* (101)-oriented alpha-cristobalite SiO₂ with a silanol number of 4.9 OH/nm2 (all single silanols), reaction B-O-H* + AlMe3 → B-O-AlMe2* + CH4 (next cycle's ligand exchange; following O-H* + BCl3 → O-BCl2* + HCl and then O-BCl2* + H2O → O-BCl(OH)* + HCl and then O-BCl(OH)* + H2O → O-B(OH)2* + HCl; the grafted B is bonded to one O of the surface), 1.63 nm² cell: r2SCAN+rVV10 (remark: other bonds change too) highest occupied level of the slab relative to the vacuum level after the reaction and removal of any gaseous product -6.38 eV, lowest unoccupied eigenvalue of the final-state slab (E_vac = 0, any gas-phase product removed) -1.61 eV, change in outward dipole moment per cell from the pre-reaction to the post-reaction surface (any gaseous product removed) -0.19 e Å
* β-Si3N4(0001) with 6.0 NH2 and 6.0 NH per nm², reaction Ga-N-H* + AlMe3 → Ga-N-AlMe2* + CH4 (next cycle's ligand exchange; following N-H* + GaMe3 → N-GaMe2* + CH4 and then N-GaMe2* + NH3 → N-GaMe(NH2)* + CH4 and then N-GaMe(NH2)* + NH3 → N-Ga(NH2)2* + CH4; the grafted Ga is bonded to one N and one NH2 of the surface), 1.50 nm² cell: r2SCAN+rVV10 highest occupied level of the slab relative to the vacuum level after the reaction and removal of any gaseous product -4.62 eV, lowest unoccupied eigenvalue of the final-state slab (E_vac = 0, any gas-phase product removed) -0.94 eV, change in outward dipole moment per cell from the pre-reaction to the post-reaction surface (any gaseous product removed) -0.11 e Å
* Ge(111), with one H on each top Ge atom, etch step (*Ge)GeF3 + H2O(g) → *GeH + GeF3(OH)(g) (H2O breaking the last Ge-Ge back bond; once the site has reacted with 2 HF), 1.25 nm² cell: r2SCAN+rVV10 (remark: its k-points omit Γ, so the gap may be too wide; may include the relief of strain in an etched pit) highest occupied energy level of the slab relative to vacuum after the reaction step and removal of any gaseous product -4.71 eV, lowest unoccupied eigenvalue of the reacted slab, referenced to the vacuum level, with no gas-phase products present -3.15 eV